Calculated properties

formula & space group & theory & bulk modulus B$_0$ [GPa] \\
\hline
YZrCo$_6$B$_4$ & Pmmm, orthorhombic & r2SCAN meta-GGA & 226 \\
Bi$_{12}$SnO$_{20}$ & I23, cubic & r2SCAN meta-GGA & 60 \\
K3NS2O6·H2O & P-1 & r2SCAN meta-GGA & 28 \\
BaMg2Sb2 & P-3m1 & r2SCAN meta-GGA & 40 \\
DyVO$_3$ & Pnma, orthorhombic & r2SCAN+U & 202 \\
CaAl2O(BO3)2 & R-3c & r2SCAN meta-GGA & 110 \\
Fe$_3$Rh$_4$Ga & P4/mmm, tetragonal & r2SCAN meta-GGA & 215 \\
Cu$_4$P$_3$Se$_4$ & P-1, triclinic & r2SCAN meta-GGA & 41 \\
KSmO2 & R-3m & r2SCAN meta-GGA & 83 \\
Ca$_2$(Se$_2$O$_5$)(SeO$_3$) & P-1, triclinic & r2SCAN meta-GGA & 40 \\
CsAl3(Se2O5)3(SeO3)2 & P-62c & r2SCAN+rVV10 & 44 \\
FeSi-type OsSi & P2$_1$3, cubic & r2SCAN meta-GGA & 224 \\